DFT results

pair of neutral In and Te atoms in vacuum, lowest potential curve found, separated-atom asymptote set to zero by scalar-relativistic CCSD(T) (remark: not checked against measurements) -> pair interaction energy at an interatomic distance of 0.9 Å 467.9 eV, pair interaction energy at an interatomic distance of 1 Å 296.4 eV, pair interaction energy at an interatomic distance of 1.1 Å 188.0 eV, pair interaction energy at an interatomic distance of 1.2 Å 120.2 eV, pair interaction energy at an interatomic distance of 1.3 Å 77.79 eV, pair interaction energy at an interatomic distance of 1.4 Å 50.73 eV
pair of neutral Si and Ag atoms in vacuum, lowest potential curve found, separated-atom asymptote set to zero by scalar-relativistic LDA (remark: not checked against measurements) -> pair interaction energy at an interatomic distance of 1.1 Å 60.87 eV, pair interaction energy at an interatomic distance of 1.2 Å 37.59 eV, pair interaction energy at an interatomic distance of 1.3 Å 23.18 eV, pair interaction energy at an interatomic distance of 1.4 Å 13.88 eV, pair interaction energy at an interatomic distance of 1.5 Å 7.846 eV, pair interaction energy at an interatomic distance of 1.6 Å 3.884 eV
pair of neutral O and Tl atoms in vacuum, lowest potential curve found, separated-atom asymptote set to zero by scalar-relativistic PBE0 (remark: not checked against measurements; lacks spin-orbit coupling, which matters here) -> pair interaction energy at an interatomic distance of 1.4 Å 6.834 eV, pair interaction energy at an interatomic distance of 1.5 Å 2.353 eV, pair interaction energy at an interatomic distance of 1.6 Å -0.295 eV, pair interaction energy at an interatomic distance of 1.8 Å -2.585 eV
an isolated pair of neutral Nb and Ag atoms, lowest electronic state found, relative to the separate atoms by scalar-relativistic LDA (remark: not checked against measurements) -> pair interaction energy at an interatomic distance of 0.7 Å 938.4 eV, pair interaction energy at an interatomic distance of 0.8 Å 550.2 eV, pair interaction energy at an interatomic distance of 0.9 Å 326.9 eV, pair interaction energy at an interatomic distance of 1 Å 199.7 eV, pair interaction energy at an interatomic distance of 1.1 Å 124.9 eV, pair interaction energy at an interatomic distance of 1.2 Å 79.26 eV
pair of neutral Ca and Ta atoms in vacuum, lowest potential curve found, separated-atom asymptote set to zero by scalar-relativistic LDA (remark: not checked against measurements) -> pair interaction energy at an interatomic distance of 0.7 Å 605.8 eV, pair interaction energy at an interatomic distance of 0.8 Å 360.5 eV, pair interaction energy at an interatomic distance of 0.9 Å 219.1 eV
pair of neutral Ti and Ni atoms in vacuum, lowest potential curve found, separated-atom asymptote set to zero by scalar-relativistic CCSD(T) (remark: not checked against measurements) -> pair interaction energy at an interatomic distance of 0.2 Å 11333.1 eV, pair interaction energy at an interatomic distance of 0.25 Å 6890.6 eV, pair interaction energy at an interatomic distance of 0.3 Å 4416.1 eV, pair interaction energy at an interatomic distance of 0.4 Å 2113.1 eV, pair interaction energy at an interatomic distance of 0.45 Å 1538.2 eV, pair interaction energy at an interatomic distance of 0.5 Å 1086.8 eV
pair of neutral S and Hg atoms in vacuum, lowest potential curve found, separated-atom asymptote set to zero by scalar-relativistic CCSD(T) (remark: not checked against measurements) -> pair interaction energy at an interatomic distance of 1.8 Å 2.743 eV, pair interaction energy at an interatomic distance of 2 Å 0.374 eV, pair interaction energy at an interatomic distance of 2.2 Å -0.261 eV, pair interaction energy at an interatomic distance of 2.4 Å -0.183 eV
pair of neutral Cs and Os atoms in vacuum, lowest potential curve found, separated-atom asymptote set to zero by scalar-relativistic LDA (remark: not checked against measurements; lacks spin-orbit coupling, which matters here) -> pair interaction energy at an interatomic distance of 1.2 Å 131.6 eV, pair interaction energy at an interatomic distance of 1.3 Å 84.13 eV, pair interaction energy at an interatomic distance of 1.4 Å 53.40 eV, pair interaction energy at an interatomic distance of 1.5 Å 33.58 eV, pair interaction energy at an interatomic distance of 1.6 Å 20.53 eV, pair interaction energy at an interatomic distance of 1.8 Å 6.283 eV